First-principles data

A silicon dopant on an aluminum site (site 1 of 3) in GaAl2Sb3 [P2, monoclinic] (substituted fraction x = 1/8) was studied in DFT-HSE06, where its theoretical largest eigenvalue gap in the neighborhood of the Fermi level equals 0.851 eV and its theoretical gap between the highest occupied and lowest unoccupied levels equals 0.000 eV.
TaSn2 [I4/mcm, tetragonal] was studied in MS-PBEl, where its DOS near EF (about ±0.2 eV) equals 0.571 states/eV per atom.